Simulation summary

[r2SCAN ΔSCF on r2SCAN+rVV10 geometries] Ru(0001) (clean surface), surface Ru atom (bonded to 9 Ru, and to N and Zr of the adsorbate; 0.2 Å above the adsorbate-free surface's top heavy atom; one of 2 alike) beside intact adsorbed Zr(NEtMe)4, 0.63 nm⁻² coverage (remark: its lab check passed, but had no case like this): core-level Ru 3d5/2 binding energy (from the Fermi level, calibrated to one measured line) = 279.71 eV, core-level Ru 3d5/2 binding-energy shift (relative to the substrate's own line) = -0.28 eV, initial-state part of the Ru 3d5/2 shift (relative to the substrate's own line) = -0.30 eV, final-state (screening) part of the Ru 3d5/2 shift (relative to the substrate's own line) = 0.02 eV